* tetragonal TaZn₂Al (P4/mmm, No. 123): DFT-LDA (remark: doubtful: it includes the strain energy of another functional's geometry) formation energy from the elements -0.19 eV per atom
* tetragonal WRu₄Al₃ (P4/mmm, No. 123): PET-OMat-S (machine-learned potential) VRH shear modulus G 116.4 GPa, VRH-averaged elastic modulus E 298.4 GPa, elastic constant C11 385.2 GPa, elastic constant C12 154.7 GPa, elastic constant C13 144.5 GPa, elastic constant C33 390.9 GPa